Computed values

triclinic Zn3CdSSe2Te [P1, #1], under uniaxial strain of +0.8% in the [001] direction
functional: DFT-LDA
calculated direct gap E_g,dir: 0.762 eV

tetragonal Ti2Mo [I4/mmm, #139]
functional: PBEsol+DMFT
calculated bandgap energy: 0.00 eV